DFT results

Crystal & Symmetry & System & Theory & Result \\
\hline
SnGeCSi$_{5}$ & No. 16 & - & DFT (PBEsol) & density of states N(E) averaged over approximately E$_{F}$ ± 0.2 eV 0.174 states/eV per atom \\
HfIr2Cu & P4/mmm & - & mBEEF & density of states N(E) averaged over approximately E$_{F}$ ± 0.2 eV 0.787 states/eV per atom; mean Fermi speed 3.214 10⁵ m/s \\
AgPtIr$_{2}$Mo$_{4}$ & No. 25 & +0.75% equibiaxial strain in (001) & optB88-vdW & density of states N(E) averaged over approximately E$_{F}$ ± 0.2 eV 0.596 states/eV per atom \\
TiRh6Au2 & Immm & - & DFT (r2SCAN) & density of states N(E) averaged over approximately E$_{F}$ ± 0.2 eV 1.071 states/eV per atom \\
α-CTa2 & P-3m1 & - & DFT (r2SCAN) & density of states N(E) averaged over approximately E$_{F}$ ± 0.2 eV 0.222 states/eV per atom; mean Fermi speed 5.122 10⁵ m/s \\
Cr3Si-type PtV$_{3}$ & - & -3% uniaxial deformation along [111], cell otherwise fixed & DFT (r2SCAN) & density of states N(E) averaged over approximately E$_{F}$ ± 0.2 eV 1.315 states/eV per atom; uniaxial stress σ (positive in tension) -11.55 GPa \\
SnPd2Te3Se3 & P3m1 & - & rev-vdW-DF2 & density of states N(E) averaged over approximately E$_{F}$ ± 0.2 eV 0.503 states/eV per atom \\
BiI & No. 221 & - & r2SCAN+D3(BJ) & density of states N(E) averaged over approximately E$_{F}$ ± 0.2 eV 0.828 states/eV per atom; mean Fermi speed 7.811 10⁵ m/s; E − E(C2/m) 639.9 meV per atom \\